DFT results

At the r²SCAN level, a silicon vacancy (V_Si) in hafnon (HfSiO4) (N↑ − N↓ equivalent to 2 μB at q = 0 and 1 μB at q = -1) (remark: the same atoms are lower as another defect; such values missed their lab check) shows an E_rel (q = 0, from the q = -1 geometry) of 1.11 eV, a Huang–Rhys factor for lattice relaxation after the charge-state change -1 → 0, evaluated in charge state 0 of 31, a ħΩ (charge 0, 0/-1 configuration coordinate) of 29 meV, an E_rel (q = -1, from the q = 0 geometry) of 1.52 eV, a Huang–Rhys factor for lattice relaxation after the charge-state change 0 → -1, evaluated in charge state -1 of 43 and a ħΩ (charge -1, 0/-1 configuration coordinate) of 30 meV.
At the r²SCAN-D4//ωB97X-D3(BJ) level, the gas-phase ion-pair formation e⁻ + SiMe → Si⁺ + CH3⁻ + e⁻ (remark: not checked against measurements) shows a thermochemical threshold at 0 K of 11.25 eV.
According to DD-RSH-CAM, vanadium on the yttrium site in cubic Y2O3 (Wyckoff 24d, CN = 6 (O), d_avg = 2.28 Å) (remark: this method missed its lab check on levels) has a zero-phonon line energy E_ZPL for capture of an electron by the defect with charge +1 of 4.11 eV, a lattice relaxation energy for electron capture by the +1 charge state of 1.72 eV, a ⟨ħω⟩ (e⁻ capture, initial q = +1) of 75 meV, a lower bound on the HR factor for electron capture at charge +1 of 22.9, a classical energy barrier to non-radiative electron capture by the defect in charge state +1 of 0.83 eV and a peak photon energy emitted if electron capture by the +1 charge state is radiative of 2.39 eV.
According to transition-state theory with Eckart tunneling on PW6B95-D3(BJ)//ωB97X-D3(BJ), the oxidative addition step Ir(acac)(CO)2 (g) + CH3CH2I (g) → Ir(C2H5)(acac)I(CO)2 (g) (acac: acetylacetonate) (remark: the same calculation in ωB97M-V missed its lab check on rates; may be far slower at low pressure; backside and radical paths weren't searched) has a common logarithm of the high-pressure limiting rate coefficient in cm³ molecule⁻¹ s⁻¹ at 100 °C of -38.2, a common logarithm of the high-pressure limiting rate coefficient in cm³ molecule⁻¹ s⁻¹ at 200 °C of -33.3, a common logarithm of the high-pressure limiting rate coefficient in cm³ molecule⁻¹ s⁻¹ at 300 °C of -30.1 and a common logarithm of the high-pressure limiting rate coefficient in cm³ molecule⁻¹ s⁻¹ at 400 °C of -27.8.
At the LAK ΔSCF on r²SCAN geometries level, a Hf atom (bonded to 6 O at 1.95 to 2.74 Å and 1 F at 2.23 Å; bonded to the added F; 3.2 Å into the orthorhombic Hf0.5Zr0.5O2 from the electrode's outer plane that the polarization points away from) at F on O's site (1.9 Å into the orthorhombic Hf0.5Zr0.5O2 from the electrode's outer plane that the polarization points away from) in a stack of metal–insulator–metal stack of o-Hf0.5Zr0.5O2 and two W(001) contacts, enriched in oxygen by 6.0 atoms per nm² (remark: atoms' shifts narrowly missed their lab check; one small model of the interface; the stack has a lower, rebuilt form; the oxide's binding energies are probably too high) shows a ΔE_B(Hf 4f) relative to HfF4 vapor (solid referred to the Fermi level, vapor to the vacuum level) of -8.43 eV.
At the rev-vdW-DF2 level, Rh(acac)(CO) adsorbed on Al/Rh-terminated RhAl(110) (acac: acetylacetonate) shows a shortest Rh-Al distance (adsorbate Rh, surface Al) of 2.38 angstrom, a shortest Rh(adsorbate)–Rh(surface) bond length of 2.75 angstrom, a shortest C-Rh distance (adsorbate C, surface Rh) of 2.00 angstrom, a shortest O-Al distance (adsorbate O, surface Al) of 1.89 angstrom, a longest C–C bond in the adsorbed species of 1.50 angstrom and a d(Rh–O) in the adsorbate of 2.08 angstrom.
According to RPBE//rev-vdW-DF2, HCN adsorbed on Si-terminated NbSi2(10-12) (remark: the same calculation in rev-vdW-DF2 missed its lab check on binding energies) has a ΔG_ads (harmonic approximation, 200 °C, 10 Pa) of -0.05 eV, a ΔG_ads (harmonic approximation, 300 °C, 10 Pa) of 0.21 eV and a ΔG_ads (harmonic approximation, 400 °C, 10 Pa) of 0.48 eV.
At the HSE06 level, a Si atom (bonded to 4 O at 1.60 to 1.64 Å; 3.0 Å into the amorphous SiO2 from the Si0.5Ge0.5/SiO2 interface at the channel's upper face) in a stack of HfO2/SiO2 on Si0.5Ge0.5(001) pseudomorphically strained to Si (remark: one small model of the interface; the alloy is an ordered stand-in) shows an IAO-derived net atomic charge q(Si) in the ground state of 1.82 e.
According to LAK on r²SCAN geometries, crystalline germanium (Fd-3m) with 8.1×10²⁰ cm⁻³ of indium impurities occupying 1.85% of the lattice sites (periodic dopants in charge state q = 0, undoped lattice parameters from r2SCAN, w/o SOC, CB edge taken as E_c(L)) (remark: the same calculation in HSE06 missed its lab check) has a blue shift of the absorption edge of 0.528 eV, an optical effective mass of holes m*_opt of 0.306 m_e and a bare plasma energy of 1.91 eV.
According to RPBE//rev-vdW-DF2, the SiF3* → SiF2* + F* step on the Si-terminated PtSi(011) slab (axes b < a < c) (remark: not checked against measurements) has an energy change of the surface reaction, each species adsorbed on its own of -0.01 eV.
According to PBEsol, tin-alloyed rutile TiO2 containing 1 Sn in place of Ti per 8 formula units ((001) film at +2% biaxial strain, space group P1, the ideal rutile cell's axes a ≤ b, single domain at 0 K and fixed strain) (remark: the same calculation in r2SCAN+rVV10 missed its lab check; functionals disagree on whether it's polar; the cell is polar, so this may be a frozen ferroelectric's response; undoped rutile TiO2 comes out much too soft) has an avg. static dielectric constant κ of 156, a static ε_r perpendicular to the film surface of 183, a static dielectric constant ε_0 in the a direction of 135, a zero-frequency dielectric constant for E ∥ b of 149 and a static dielectric constant along c of 183.
According to PBEsol (partly with r²SCAN force constants) + T-matrix and Boltzmann transport, an iron interstitial (Fe_i) in 4H-SiC (4H host, orientation-averaged, 1×10²⁰ defects per cm³ in charge state -2, scattering by free electrons and holes omitted) (remark: the same calculation in r2SCAN missed its lab check on dopants that give free carriers; the defect's scattering is probably a little low; from a small supercell, whose images affect the defect strongly) has a phonon thermal conductivity at 300 K with mean free paths limited to 20 nm by boundary scattering of 23.7 W m⁻¹ K⁻¹, a phonon thermal conductivity at 300 K with mean free paths limited to 100 nm by boundary scattering of 49.1 W m⁻¹ K⁻¹ and a phonon thermal conductivity at 300 K with mean free paths limited to 1000 nm by boundary scattering of 90.0 W m⁻¹ K⁻¹.
According to HSE06//r²SCAN+rVV10, Br-substituted α-Al2O3(0001) (initially bare, 0.7 O replaced per nm², 2 Br per replaced O) (1.37 nm^2 surface supercell) has a vacuum potential energy step change from the unmodified surface, relative to the deep-slab potential of 1.30 eV.
According to rev-vdW-DF2, the band of the twist of NH2 bonded to Al and N (mixed with the rock of NH2 bonded to Al and N; one mode per cell) at the reacting site after the step N2H4(g) → N2H3* + H* (at two bonded surface atoms (bare Al and bare N)) on clean AlN(10-10) (supercell cross-section 1.2 nm²) (remark: not checked against measurements; the product may have lower forms) has an IR intensity per cell with the field normal to the surface of 0.0 km/mol.
At the PBEsol on rescaled r²SCAN geometries level, an extra H atom in amorphous TiSi (mean over cells, most stable site half filled in equilibrium with ideal H2 gas) (remark: not checked against measurements; a learned potential made the glass) shows a log10 of the gas pressure in bar at 25 °C of -13.5, a log10 of the gas pressure in bar at 100 °C of -9.4 and a log10 of the gas pressure in bar at 400 °C of -2.0.
According to HSE06 on r²SCAN geometries, an O atom (bonded to 1 In, 1 Ga and 1 Zn at 1.82 to 2.01 Å) in a-InGaZnO4 (cooling rate 3 K/ps) (quenched sample no. 8, free of defects) (remark: such values missed their lab check; a learned potential made the glass) has a C_Q (e²qQ/h) of ¹⁷O of 5.96 MHz.